Computed values

Task: estimate the optPBE-vdW result for Mo3S5Se (space group P3m1).
Answer: average electron effective mass 0.69 mₑ

Task: estimate the HSE06 hybrid DFT result for ordered Sr0.5Ca0.5O2 (space group C2, #5).
Answer: average electron effective mass 1.06 mₑ

Task: estimate the HSE06 hybrid DFT result for BaAsO3 (space group Fm-3m).
Answer: average electron effective mass 0.26 mₑ

Q: What does PBEsol+SOC give for NaAg2ScCl6 (space group R-3, #148) (remark: doubtful)?
A: The average electron effective mass is 2.07 mₑ.

Q: What does r2SCAN meta-GGA give for MgPb3Sn2Se6 (space group P3m1) (remark: doubtful: the gap is so narrow that the bands may be inverted)?
A: The average electron effective mass is 0.23 mₑ.

Task: estimate the DFT (PBEsol) result for BaAuF5 (space group P-1, #2) (remark: doubtful).
Answer: average electron effective mass 2.12 mₑ

Task: estimate the DFT (PBEsol) result for ZnIn4P4S (space group R3m, #160).
Answer: average electron effective mass 0.06 mₑ

Q: What does GAM give for cubic perovskite CsVF3 (remark: doubtful)?
A: The average electron effective mass is 2.93 mₑ.

Task: estimate the WC result for Rb3GaH6 (space group Fm-3m, #225).
Answer: average electron effective mass 0.33 mₑ

Q: What does r2SCAN+D4 give for ordered MgIn1.5Ga0.5O4 (space group R-3m, #166)?
A: The average electron effective mass is 0.28 mₑ.

Q: What does TASK give for HfH2SeS (space group C2/m, #12)?
A: The average electron effective mass is 0.58 mₑ.

Task: estimate the HSE06 hybrid DFT result for KLuIn2Br6 (space group R3, #146).
Answer: average electron effective mass 1.03 mₑ

Task: estimate the r2SCAN meta-GGA result for BaCaOS (space group P6_3mc, #186).
Answer: average electron effective mass 0.38 mₑ

Q: What does HISS give for CaSnTe2 (space group P4/mmm, #123)?
A: The average electron effective mass is 0.11 mₑ.

Task: estimate the r2SCAN meta-GGA result for CaPb4Se5 (space group I4/m, #87).
Answer: average electron effective mass 0.24 mₑ

Q: What does TPSS give for Li2SnSSe2 (space group Imm2, #44)?
A: The average electron effective mass is 0.31 mₑ.

Task: estimate the N12 result for GaVO4 (space group Cmcm) (remark: doubtful).
Answer: average electron effective mass 3.82 mₑ

Q: What does DFT (PBEsol) give for Mg3GeS4 (space group I-42m, #121)?
A: The average electron effective mass is 0.52 mₑ.

Task: estimate the r2SCAN meta-GGA result for CsIrTe2 (space group P6_3/mmc, #194).
Answer: average electron effective mass 0.26 mₑ

Task: estimate the DFT-LDA result for AuAlS2 (space group Pccm, #49).
Answer: average electron effective mass 0.27 mₑ

Q: What does SOGGA give for ReAlSn (space group I4mm, #107) (remark: doubtful: the gap is so narrow that the bands may be inverted)?
A: The average electron effective mass is 0.39 mₑ.

Task: estimate the BLYP result for AgSbO2 (space group Pnma, #62).
Answer: average electron effective mass 0.86 mₑ

Task: estimate the r2SCAN meta-GGA result for ordered In0.2Al0.8P (space group I-4m2, #119) (remark: doubtful).
Answer: average electron effective mass 0.38 mₑ

Q: What does r2SCAN meta-GGA give for AgBC4P2N2 (space group Cmm2, #35) (remark: doubtful)?
A: The average electron effective mass is 2.65 mₑ.